We ran DFT-LDA on trigonal Ti₃SnS₈ (space group P-3m1, No. 164) and found that its DOS near EF (about ±0.4 eV) is 0.235 states/eV per atom.

We ran DFT (PBE) on a substitutional Pt impurity in fcc palladium (1 in 27) (remark: doubtful) and found that its DOS near EF (about ±0.4 eV) is 1.641 states/eV per atom.